At the GGA-PBEsol level, the band of the N-C stretch of CH2 bonded to C and N (mixed with the rock of CH3 bonded to N; rock of CH3 bonded to C; the 2nd highest in wavenumber of 3 such; 2 modes per cell) at the reacting site after the step Hf(NEtMe)4 → Hf(NEtMe)3* + NEtMe* on bare β-Si3N4(0001) (1.5 nm² cell) (remark: not checked against measurements; the product may have lower forms) shows an IR intensity per cell from the dynamic dipole normal to the surface of 41 km/mol.

According to rev-vdW-DF2, decomposition of adsorbed SiICH2CHCH2 to adsorbed CH2CHCH2 and adsorbed SiI on Ni/Si-terminated NiSi(111) (remark: this method missed its lab check; the surface itself rearranges) has an activation barrier relative to the adsorbed reactant of 0.94 eV.

According to harmonic transition-state theory on r²SCAN+rVV10//rev-vdW-DF2, the dissociation of adsorbed Al(CH3)Cl2 into adsorbed Al(CH3)Cl and Cl on the Al/Ni-terminated NiAl(110) surface (remark: the same calculation in rev-vdW-DF2 missed its lab check on barriers) has a log₁₀ of the forward rate constant k_f (s⁻¹) at 200 °C of 9.3, a log₁₀ of the forward rate constant k_f (s⁻¹) at 300 °C of 10.0, a log₁₀ of the forward rate constant k_f (s⁻¹) at 400 °C of 10.4, a lg(k_rev/s⁻¹) at 300 °C, site-normalised, unit coverages of 10.8 and a log10 γ at 300 °C, γ = reaction probability per gas-surface collision of 0.0.

According to HSE06 on r²SCAN geometries, an H atom (neighbours Ga at 1.60 Å (which has 3 O), Ga at 2.12 Å (4 O); nearest O at 2.48 and 2.58 Å) at interstitial H (charge -1; as H on metal; nearest metals Ga at 1.6 Å, Ga at 2.1 Å, Zn at 2.9 Å, Ga at 3.2 Å and Ga at 3.2 Å) in amorphous In-Ga-Zn-O (In:Ga:Zn = 2:1:2) (remark: such values missed their lab check, which had only other elements; a learned potential made the glass; usually not the lowest form at this charge) has a ²H quadrupole coupling C_Q (eQV_zz/h) of 0.079 MHz and a quadrupolar asymmetry of 0.07.

According to r²SCAN+rVV10, the reaction Cl* + H* → HCl(g) (recombinative desorption) at neighbouring atoms of two dimers in one row (Ge-Cl and Ge-H) on otherwise H-covered Ge(001)-2×1 (2.56 nm² cell) (remark: this method missed its lab check on barriers; no saddle was found) has an activation energy E_a of 2.36 eV.

According to DFT-LDA, HfO2, tetragonal, S.G. P42/nmc, cation sites 6.25% La and 6.25% Ta (epitaxially strained to the (001) plane of the polar phase at -2% biaxial strain, in its own lowest-energy orientation, single Hf28La2Ta2O64 SQS) (remark: not checked against measurements; the tetragonal cell is distorted, and is tetragonal only on average) has an ε_∞ (mean) of 5.18.

At the PBE0-D3(BJ)//ωB97X-D3(BJ) level, gaseous Mo(CO)5(PMe3) (name: pentacarbonyl(trimethylphosphine)molybdenum) (remark: not checked against measurements; more diffuse functions might bind the anion more; the ion is at best metastable) shows an E(neutral) − E(anion) at the anion's equilibrium geometry of 0.33 eV.

According to transition-state theory on HSE06-D3(BJ)//r²SCAN+rVV10, the etch step (*O)Si(CH3)3 + HI(g) → (*O)SiI(CH3)2 + CH4(g) (HI replacing CH3) on tetragonal α-cristobalite SiO2(101) slab covered by 2.4 OSi(CH3)3 and 2.4 OH per nm² (1.63 nm² surface cell) (remark: r2SCAN+rVV10 missed its lab check on barriers) has a log10 of the rate per vacant site in s⁻¹ for barrier crossing from the gas phase, 1 Torr and 25 °C of -19.3, a log10 of the rate per vacant site in s⁻¹ for barrier crossing from the gas phase, 1 Torr and 250 °C of -10.3, a log10 of the rate per vacant site in s⁻¹ for barrier crossing from the gas phase, 1 Torr and 600 °C of -5.4, a lg(k/s⁻¹) at 25 °C, reactant already adsorbed of -13.1 and a lg(k/s⁻¹) at 250 °C, reactant already adsorbed of -2.7.

At the HSE06 on r²SCAN geometries level, an In atom (neighbours O at 2.07, 2.10, 2.15, 2.21 and 2.21 Å; nearest metal Ga at 3.15 Å; 2.45 Å from the defect) at an O vacancy (charge +1; the missing O was bonded to 3 In and 1 Ga; nearest metals Ga at 2.1 Å, In at 2.1 Å, In at 2.3 Å, In at 2.5 Å and Ga at 3.3 Å) in amorphous oxide of In and Ga in the atomic ratio 1:1 (remark: a learned potential made the glass; this form is never the stable one in HSE06) shows a N_s↑ − N_s↓ in the atom's PAW sphere of 0.008 electrons, a p-projected spin density integrated over the atomic PAW sphere of 0.001 electrons and a d-projected spin population within the atomic PAW sphere of 0.001 electrons.

At the HSE level, a Si vacancy near the interface of pseudomorphic Si0.75Ge0.25 on Si(001) (2.1 Å into the Si0.75Ge0.25 from interface 1, at a site bonded to 4 Si) (remark: one site in one model; one charge is only metastable; a nearby site is lower; a lower state of another sort isn't counted; this method missed its lab check) shows a vertical charge transition level above the Si0.75Ge0.25 VBM (charge +2 → +1) of -0.07 eV, a relaxation energy after the vertical transition from charge +2 to +1 of 0.16 eV and a ΔQ between the relaxed geometries of charge states +2 and +1 of 3.4 amu^½ Å.

At the HSE level, S on O's site in bixbyite In2O3 (space group Ia-3) (in its lowest form at each charge) (remark: not checked against measurements) shows a relaxation volume in charge state 0 of 13.9 Å^3, a minimum dE_f/dε over defect orientations for biaxial tensile strain in the (001) plane, charge state 0 of -176 meV/%, a largest (most positive or least negative) strain derivative of the formation energy among defect orientations, (001) biaxial tension, q = 0 of -114 meV/%, a dE_f/dε for uniaxial stress ∥ [110] (ε > 0 in tension, q = 0, min. over orientations) of -103 meV/% and a dE_f/dε for uniaxial stress ∥ [110] (ε > 0 in tension, q = 0, max. over orientations) of -9 meV/%.

According to HSE06+rVV10 on r²SCAN+rVV10 geometries, single Na atom on freestanding pristine monolayer 1T-ZrS2 (adsorption site, 48-atom periodic sheet) (remark: the spin state depends on the k-mesh) has a highest occupied level relative to vacuum on the atom side of -4.55 eV and a LUMO level, with the atom-side vacuum level as zero of -4.30 eV.